First-principles data

With SevenNet-0+D3(BJ) (machine-learned potential), we obtain for Al3P2As in Cm a Voigt–Reuss–Hill shear modulus of 30.92 GPa and an isotropic Young's modulus in the Voigt–Reuss–Hill (VRH) scheme of 83.15 GPa. With r2SCAN+D4, we obtain for CdMg3STe3 in Pmm2 a Voigt–Reuss–Hill shear modulus of 15.29 GPa, an isotropic Young's modulus in the Voigt–Reuss–Hill (VRH) scheme of 41.06 GPa, a VRH Poisson's ratio of 0.342, a longitudinal sound velocity vl (polycrystalline) of 3.954 km s⁻¹, a polycrystalline transverse sound velocity of 1.935 km s⁻¹ and a Debye temperature (elastic) of 207.1 K. With MACE-MPA-0+D3(BJ) (machine-learned potential), we obtain for Bi4Te3SSe2 in Pm a Voigt–Reuss–Hill shear modulus of 14.78 GPa, an isotropic Young's modulus in the Voigt–Reuss–Hill (VRH) scheme of 38.19 GPa, a highest Γ-point phonon frequency of the simulation cell of 210.6 cm-1 and a formation energy referenced to the P2/m phases of Bi2Te2Se and Bi2S2Se of 20.63 meV/atom. With PET-MAD-S 1.6+D3(BJ) (machine-learned potential), we obtain for In3P2As in Imm2 a Voigt–Reuss–Hill shear modulus of 27.71 GPa, an isotropic Young's modulus in the Voigt–Reuss–Hill (VRH) scheme of 72.59 GPa, a VRH Poisson's ratio of 0.310, an empirical-model Hv of 4.184 GPa, a longitudinal sound velocity vl (polycrystalline) of 4.449 km s⁻¹ and a polycrystalline transverse sound velocity of 2.335 km s⁻¹. Calculations on GaAl2As2P in Cm with MACE-MPA-0+D3(BJ) (machine-learned potential) yield a Voigt–Reuss–Hill shear modulus of 38.79 GPa, an isotropic Young's modulus in the Voigt–Reuss–Hill (VRH) scheme of 101.5 GPa, a highest Γ-point phonon frequency of the simulation cell of 406.4 cm-1 and a formation energy referenced to the Imm2 phases of GaAl2P3 and GaAl2As3 of -3.361 meV/atom. Calculations on Al7GaP2As6 in Imm2 with PET-OMAD-S (machine-learned potential) yield a Voigt–Reuss–Hill shear modulus of 37.23 GPa, an isotropic Young's modulus in the Voigt–Reuss–Hill (VRH) scheme of 94.90 GPa, a highest Γ-point phonon frequency of the simulation cell of 396.2 cm-1 and a formation energy referenced to the Amm2 phases of Ga4PAs3 and Al4PAs3 of 3.612 meV/atom. Calculations on Na2Zn3Te4 in P-43m with SevenNet-0 (machine-learned potential) yield a Voigt–Reuss–Hill shear modulus of 10.03 GPa, an isotropic Young's modulus in the Voigt–Reuss–Hill (VRH) scheme of 27.65 GPa, an elastic constant C11 of 50.06 GPa, an elastic constant C12 of 31.73 GPa and an elastic constant C44 of 10.65 GPa. With PET-OMat-S+D3(BJ) (machine-learned potential), we obtain for Cd2SSe in P3m1 a Voigt–Reuss–Hill shear modulus of 14.56 GPa, an isotropic Young's modulus in the Voigt–Reuss–Hill (VRH) scheme of 40.04 GPa, an elastic constant C11 of 73.43 GPa, an elastic constant C12 of 46.51 GPa, an elastic constant C13 of 39.13 GPa and an elastic constant C33 of 84.35 GPa. Calculations on MgZnSc4O8 in F-43m with rigid-ion Morse (force field) yield a Voigt–Reuss–Hill shear modulus of 72.80 GPa, an isotropic Young's modulus in the Voigt–Reuss–Hill (VRH) scheme of 190.1 GPa, an elastic constant C11 of 241.8 GPa, an elastic constant C12 of 123.5 GPa, an elastic constant C44 of 83.64 GPa and a highest Γ-point phonon frequency of the simulation cell of 740.3 cm-1. With MACE-MPA-0 (machine-learned potential), we obtain for ScAl2N3 in Cc a Voigt–Reuss–Hill shear modulus of 78.96 GPa, an isotropic Young's modulus in the Voigt–Reuss–Hill (VRH) scheme of 202.6 GPa, a highest Γ-point phonon frequency of the simulation cell of 696.1 cm-1, a VRH Poisson's ratio of 0.283, a longitudinal sound velocity vl (polycrystalline) of 8.784 km s⁻¹ and a polycrystalline transverse sound velocity of 4.832 km s⁻¹. With PET-OMat-S (machine-learned potential), we obtain for Pt6CoIrSi8 in Cm a Voigt–Reuss–Hill shear modulus of 78.81 GPa, an isotropic Young's modulus in the Voigt–Reuss–Hill (VRH) scheme of 206.8 GPa, a highest Γ-point phonon frequency of the simulation cell of 441.3 cm-1, a formation energy referenced to the Cm phases of Pt3IrSi4 and Pt3CoSi4 of 3.635 meV/atom, a VRH Poisson's ratio of 0.312 and a longitudinal sound velocity vl (polycrystalline) of 4.992 km s⁻¹. With PBEsol, we obtain for AlGa3N4 in P-43m a Voigt–Reuss–Hill shear modulus of 108.9 GPa, an isotropic Young's modulus in the Voigt–Reuss–Hill (VRH) scheme of 274.6 GPa, a formation energy referenced to the F-43m phases of GaN and AlN of 1.432 meV/atom, a VRH Poisson's ratio of 0.261, an empirical-model Hv of 16.44 GPa and a longitudinal sound velocity vl (polycrystalline) of 7.862 km s⁻¹. With PET-OMat-S (machine-learned potential), we obtain for HfZr3N4 in Pmmm a Voigt–Reuss–Hill shear modulus of 130.1 GPa, an isotropic Young's modulus in the Voigt–Reuss–Hill (VRH) scheme of 330.6 GPa and a VRH Poisson's ratio of 0.270. With PBEsol, we obtain for GaAlS3 in C2/m a Voigt–Reuss–Hill shear modulus of 33.61 GPa, an isotropic Young's modulus in the Voigt–Reuss–Hill (VRH) scheme of 88.02 GPa, a VRH Poisson's ratio of 0.309, a longitudinal sound velocity vl (polycrystalline) of 6.032 km s⁻¹ and a polycrystalline transverse sound velocity of 3.169 km s⁻¹. With PBE, we obtain for Zn5S3SeTe in Imm2 a Voigt–Reuss–Hill shear modulus of 28.84 GPa and an isotropic Young's modulus in the Voigt–Reuss–Hill (VRH) scheme of 74.73 GPa. With Stillinger-Weber (force field), we obtain for CdHg3Zn4Se8 in R3m a Voigt–Reuss–Hill shear modulus of 24.28 GPa, an isotropic Young's modulus in the Voigt–Reuss–Hill (VRH) scheme of 64.10 GPa, an elastic constant C11 of 103.5 GPa, an elastic constant C12 of 46.25 GPa, an elastic constant C13 of 37.74 GPa and an elastic constant C33 of 87.49 GPa. With PET-OMAD-S (machine-learned potential), we obtain for Pd2GeSi in Pmn21 a Voigt–Reuss–Hill shear modulus of 53.93 GPa and an isotropic Young's modulus in the Voigt–Reuss–Hill (VRH) scheme of 144.2 GPa. With SevenNet-0 (machine-learned potential), we obtain for Sb2ScFeO6 in R3m (remark: not the ground state) a Voigt–Reuss–Hill shear modulus of 24.16 GPa, an isotropic Young's modulus in the Voigt–Reuss–Hill (VRH) scheme of 64.86 GPa, a highest Γ-point phonon frequency of the simulation cell of 673.7 cm-1, a VRH Poisson's ratio of 0.342, a longitudinal sound velocity vl (polycrystalline) of 4.476 km s⁻¹ and a polycrystalline transverse sound velocity of 2.191 km s⁻¹. Calculations on InAlN2 in R-3m with PET-OMat-S (machine-learned potential) yield a Voigt–Reuss–Hill shear modulus of 118.4 GPa and an isotropic Young's modulus in the Voigt–Reuss–Hill (VRH) scheme of 293.8 GPa. With SevenNet-l3i5 (machine-learned potential), we obtain for Fe3Co2Ni in P-3m1 a Voigt–Reuss–Hill shear modulus of 49.86 GPa, an isotropic Young's modulus in the Voigt–Reuss–Hill (VRH) scheme of 125.2 GPa, an elastic constant C11 of 224.6 GPa, an elastic constant C12 of 44.52 GPa, an elastic constant C13 of -9.61 GPa and an elastic constant C33 of 266.6 GPa. Calculations on Ga4Sb2AsP in P-42m with PBEsol yield a Voigt–Reuss–Hill shear modulus of 37.04 GPa, an isotropic Young's modulus in the Voigt–Reuss–Hill (VRH) scheme of 92.57 GPa, a highest Γ-point phonon frequency of the simulation cell of 315.0 cm-1, a formation energy referenced to the P-43m phases of Ga4As3P and Ga4Sb3P of 18.39 meV/atom, a VRH Poisson's ratio of 0.249 and an empirical-model Hv of 5.593 GPa. With MACE-MPA-0 (machine-learned potential), we obtain for Hf3As2S3 in P-62m a Voigt–Reuss–Hill shear modulus of 32.75 GPa, an isotropic Young's modulus in the Voigt–Reuss–Hill (VRH) scheme of 87.36 GPa, an elastic constant C11 of 185.4 GPa, an elastic constant C12 of 82.34 GPa, an elastic constant C13 of 37.44 GPa and an elastic constant C33 of 129.8 GPa. Calculations on Sn6SiGeO16 in Pmmm with rigid-ion Morse (force field) yield a Voigt–Reuss–Hill shear modulus of 118.7 GPa, an isotropic Young's modulus in the Voigt–Reuss–Hill (VRH) scheme of 303.2 GPa, a highest Γ-point phonon frequency of the simulation cell of 920.1 cm-1 and a formation energy referenced to the Immm phases of Sn3GeO8 and Sn3SiO8 of 0.933 meV/atom. With SevenNet-l3i5 (machine-learned potential), we obtain for BaFe2PAs in I4mm a Voigt–Reuss–Hill shear modulus of 36.55 GPa, an isotropic Young's modulus in the Voigt–Reuss–Hill (VRH) scheme of 94.21 GPa, an elastic constant C11 of 154.9 GPa, an elastic constant C12 of 49.53 GPa, an elastic constant C13 of 51.77 GPa and an elastic constant C33 of 83.17 GPa. Calculations on InAl2P3 in P3m1 with PET-OMat-S+D3(BJ) (machine-learned potential) yield a Voigt–Reuss–Hill shear modulus of 39.75 GPa, an isotropic Young's modulus in the Voigt–Reuss–Hill (VRH) scheme of 102.2 GPa, an elastic constant C11 of 139.7 GPa, an elastic constant C12 of 53.07 GPa, an elastic constant C13 of 44.10 GPa and an elastic constant C33 of 154.7 GPa. Calculations on Pt3Pd2 in C2/m with MACE-MPA-0 (machine-learned potential) yield a Voigt–Reuss–Hill shear modulus of 57.19 GPa, an isotropic Young's modulus in the Voigt–Reuss–Hill (VRH) scheme of 157.4 GPa, a VRH Poisson's ratio of 0.376, a longitudinal sound velocity vl (polycrystalline) of 4.104 km s⁻¹, a polycrystalline transverse sound velocity of 1.829 km s⁻¹ and a Debye temperature (elastic) of 246.4 K. With PBE, we obtain for Sn3PbTe4 in Pm-3m a Voigt–Reuss–Hill shear modulus of 26.56 GPa, an isotropic Young's modulus in the Voigt–Reuss–Hill (VRH) scheme of 65.43 GPa, a formation energy referenced to the Fm-3m phases of SnTe and PbTe of 4.464 meV/atom, a VRH Poisson's ratio of 0.232, a longitudinal sound velocity vl (polycrystalline) of 3.382 km s⁻¹ and a polycrystalline transverse sound velocity of 1.999 km s⁻¹. With MACE-MPA-0 (machine-learned potential), we obtain for NaLiTa2O6 in R3 a Voigt–Reuss–Hill shear modulus of 70.68 GPa, an isotropic Young's modulus in the Voigt–Reuss–Hill (VRH) scheme of 172.7 GPa, an elastic constant C11 of 200.6 GPa, an elastic constant C12 of 40.99 GPa, an elastic constant C13 of 60.74 GPa and an elastic constant C33 of 206.3 GPa. Calculations on In4Se3S in C2/m with MACE-MPA-0+D3(BJ) (machine-learned potential) yield a Voigt–Reuss–Hill shear modulus of 15.25 GPa and an isotropic Young's modulus in the Voigt–Reuss–Hill (VRH) scheme of 39.32 GPa. Calculations on Pb8SSe3Te4 in C2/m with PET-MAD-S 1.6 (machine-learned potential) yield a Voigt–Reuss–Hill shear modulus of 21.52 GPa, an isotropic Young's modulus in the Voigt–Reuss–Hill (VRH) scheme of 55.44 GPa and a VRH Poisson's ratio of 0.288. Calculations on Ga5AlSbP5 in Cm with PET-MAD-S 1.6 (machine-learned potential) yield a Voigt–Reuss–Hill shear modulus of 43.97 GPa, an isotropic Young's modulus in the Voigt–Reuss–Hill (VRH) scheme of 109.7 GPa, a highest Γ-point phonon frequency of the simulation cell of 442.9 cm-1 and a formation energy referenced to the Cm phases of Ga5AlSb6 and Ga5AlP6 of 40.32 meV/atom. With PBE, we obtain for Li2CuMoWO8 in P1 a Voigt–Reuss–Hill shear modulus of 43.08 GPa, an isotropic Young's modulus in the Voigt–Reuss–Hill (VRH) scheme of 107.0 GPa, a highest Γ-point phonon frequency of the simulation cell of 861.9 cm-1, a maximum local spin moment of 0.592 Bohr magnetons, a formation energy referenced to the P-1 phases of Li2CuW2O8 and Li2CuMo2O8 of 1.346 meV/atom and a VRH Poisson's ratio of 0.241.